Calculated properties

When Ba2Hf2O7Sr (I4/mmm) is calculated with r2SCAN, the quadrupole coupling size (Sr) is 4.15 MHz, the highest NQR line (Sr) is 0.692 MHz, the field gradient Vzz (Hf) is -3.13 ×10²¹ V/m², the field gradient's asymmetry (Hf) is 0.00, the quadrupole coupling size (Hf) is 255 MHz and the highest NQR line (Hf) is 54.6 MHz.

We ran r2SCAN+U on SrMnNpO5 (P-1) and found that its quadrupole coupling size (Mn) is 37.7 MHz and its highest NQR line (Mn) is 10.2 MHz.

When AlMo3Nb3Sn (R3) is calculated with r2SCAN, the quadrupole coupling size (Mo) is 5.17 MHz, the highest NQR line (Mo) is 1.46 MHz, the field gradient Vzz (Al) is 0.01 ×10²¹ V/m², the field gradient Vzz (Sn) is 0.68 ×10²¹ V/m² and the field gradient's asymmetry (Sn) is 0.00.

When H2Mg3NaO12P3 (C2/c) is calculated with r2SCAN, the quadrupole coupling size (H) is 0.103 MHz and the highest NQR line (H) is 0.085 MHz.

We ran r2SCAN on Ni4Pd3V (I4/mmm) and found that its quadrupole coupling size (Ni) is 9.00 MHz and its highest NQR line (Ni) is 4.51 MHz.

When AuCaScTe3 (Cmcm) is calculated with r2SCAN+rVV10, the quadrupole coupling size (Sc) is 11.1 MHz and the highest NQR line (Sc) is 2.30 MHz.

When NaLi6BiO6 (R-3m) is calculated with r2SCAN, the quadrupole coupling size (Li) is 0.181 MHz, the highest NQR line (Li) is 0.091 MHz, the field gradient Vzz (Bi) is 11.5 ×10²¹ V/m², the field gradient's asymmetry (Bi) is 0.00, the quadrupole coupling size (Bi) is 117 MHz and the highest NQR line (Bi) is 19.5 MHz.

We ran r2SCAN+rVV10 on Ca2Sc2Bi2As (I4/mmm) and found that its quadrupole coupling size (Sc) is 47.2 MHz, its highest NQR line (Sc) is 10.0 MHz, its field gradient Vzz (Bi) is -17.1 ×10²¹ V/m², its field gradient's asymmetry (Bi) is 0.00, its quadrupole coupling size (Bi) is 175 MHz and its highest NQR line (Bi) is 29.1 MHz.

We ran r2SCAN+rVV10 on BiCa2Pt (P4/mmm) and found that its quadrupole coupling size (Bi) is 581 MHz and its highest NQR line (Bi) is 96.8 MHz.

When Co2Hf2Sn (Cmmm) is calculated with r2SCAN, the quadrupole coupling size (Co) is 78.2 MHz, the highest NQR line (Co) is 16.6 MHz, the field gradient Vzz (Sn) is -22.2 ×10²¹ V/m² and the field gradient's asymmetry (Sn) is 0.66.

We ran r2SCAN on AsN2U2 (P-3m1) and found that its quadrupole coupling size (N) is 0.043 MHz and its highest NQR line (N) is 0.032 MHz.

We ran r2SCAN on Cs2F6GdK (I4/m) and found that its quadrupole coupling size (K) is 0.212 MHz, its highest NQR line (K) is 0.106 MHz, its field gradient Vzz (Gd) is 0.61 ×10²¹ V/m², its field gradient's asymmetry (Gd) is 0.00, its quadrupole coupling size (Gd) is 18.6 MHz and its highest NQR line (Gd) is 9.31 MHz.

When B6HoO18ScSr6 (R-3) is calculated with r2SCAN, the quadrupole coupling size (Sc) is 8.72 MHz, the highest NQR line (Sc) is 1.87 MHz, the field gradient Vzz (B) is 2.68 ×10²¹ V/m², the field gradient's asymmetry (B) is 0.19, the quadrupole coupling size (B) is 2.63 MHz and the highest NQR line (B) is 1.32 MHz.

When LuO3Sc (P6_3/mmc) is calculated with r2SCAN, the quadrupole coupling size (Sc) is 24.5 MHz and the highest NQR line (Sc) is 5.26 MHz.

We ran r2SCAN on GeO6SrTe (P-31c) and found that its quadrupole coupling size (Ge) is 5.51 MHz, its highest NQR line (Ge) is 0.918 MHz, its field gradient Vzz (Te) is 2.91 ×10²¹ V/m², its field gradient's asymmetry (Te) is 0.00, its field gradient Vzz (O) is 10.1 ×10²¹ V/m² and its field gradient's asymmetry (O) is 0.85.

When LaRh2GaSn (P4/nmm) is calculated with r2SCAN, the quadrupole coupling size (Ga) is 10.1 MHz, the highest NQR line (Ga) is 5.03 MHz, the field gradient Vzz (Sn) is -4.78 ×10²¹ V/m² and the field gradient's asymmetry (Sn) is 0.00.